Ga3PAsSb (P3m1), neutral arsenic monovacancy (VAs), 24-atom cell, from the pure elements by PBEsol → formation energy 2.44 eV
RhNiAs (P4/nmm), neutral antisite rhodium on the nickel sublattice (RhNi), 24-atom cell, from the pure elements by PET-OMat-S (machine-learned potential) → formation energy 0.20 eV
ZnCdTe2 (I-42d), neutral cadmium monovacancy (VCd), 32-atom cell, from the pure elements by optB88-vdW (remark: doubtful: it includes the strain energy of another functional's geometry) → formation energy 1.89 eV
PbB2SnO6 (R-3), neutral boron monovacancy (VB), 40-atom cell, from the pure elements by SCAN (remark: doubtful: it includes the strain energy of another functional's geometry) → formation energy 10.76 eV
byströmite (magnesium antimonate), neutral oxygen interstitial (O_i), 36-atom cell, from the pure elements by revTPSS (remark: doubtful: it includes the strain energy of another functional's geometry) → formation energy 2.43 eV
Al3PAs2 (I-4m2), neutral P vacancy, 30-atom cell, from the pure elements by LDA → formation energy 4.33 eV
CsOs2O6 (I41/amd), neutral cesium monovacancy (VCs), 36-atom cell, from the pure elements by PBE → formation energy 3.48 eV
MgZnGe2O6 (R3), neutral zinc interstitial (Zn_i), 40-atom cell, from the pure elements by PBEsol → formation energy 4.49 eV
1T-platinum diselenide, neutral hydrogen interstitial (H_i), 27-atom cell, Pt-rich by PBE+D3(BJ) → formation energy 0.88 eV
WMoS2Te2 (P-6m2), neutral molybdenum monovacancy (VMo), 24-atom cell, from the pure elements by LDA (remark: doubtful: it includes the strain energy of another functional's geometry) → formation energy 2.75 eV
Na2CdCl4 (Pbam), neutral sodium monovacancy (VNa), 28-atom cell, from the pure elements by PBEsol → formation energy 4.71 eV
TaNbC2 (P-6m2), neutral antisite tantalum on the niobium sublattice (TaNb), 32-atom cell, from the pure elements by r²SCAN (remark: doubtful: it includes the strain energy of another functional's geometry) → formation energy -0.21 eV
α-quartz BeF2 (P3121), neutral F vacancy, 27-atom cell, Be-rich by PBEsol (remark: doubtful: it includes the strain energy of another functional's geometry) → formation energy 2.23 eV
TiSn3S7Te (R3m), neutral sulfur monovacancy (VS) (site 3 of 3), 24-atom cell, from the pure elements by LDA → formation energy 1.59 eV
Ge3Si7 (R3m), neutral Si vacancy (site 4 of 7), 40-atom cell, Si-rich by PBEsol → formation energy 2.98 eV
magnesium hafnate (R3c), neutral oxygen monovacancy (VO), 40-atom cell, from the pure elements by MACE-MPA-0 (machine-learned potential) → formation energy 7.12 eV